DFT results

When tetragonal Ba3Mg4Cd2As6 in I4/mmm, No. 139 is calculated with HSE06+D3, the calculated direct band gap is 1.07 eV, the calculated band gap with SOC is 0.97 eV, the calculated density is 5.38 g cm⁻³ and the decomposition energy (negative if stable) is 28 meV/atom.

When monoclinic ScGa3O5 in C2/m, No. 12 is calculated with HSE06 hybrid DFT, the calculated direct band gap is 3.96 eV, the calculated density is 4.61 g cm⁻³ and the decomposition energy (negative if stable) is 28 meV/atom.

When orthorhombic Cs2MgCdAu2Te4 in C222, No. 21 is calculated with r2SCANh, the calculated direct band gap is 3.24 eV, the calculated band gap with SOC is 2.72 eV, the calculated density is 5.87 g cm⁻³ and the decomposition energy (negative if stable) is 3 meV/atom.

We ran HSEsol on rhombohedral Li2CaSnGeTe3Se in R3m, No. 160 and found that its calculated direct band gap is 1.22 eV, its calculated band gap with SOC is 1.05 eV, its calculated density is 5.08 g cm⁻³ and its decomposition energy (negative if stable) is 61 meV/atom.